Computed values

crystal & space group & case & functional & frequency below which phonons contribute 50% of κ$_L$ [cm⁻¹] & frequency below which phonons contribute 90% of κ$_L$ [cm⁻¹] \\
\hline
In3AlSb4 & P-43m & at 300 K & r²SCAN+rVV10 & 31 & 64 \\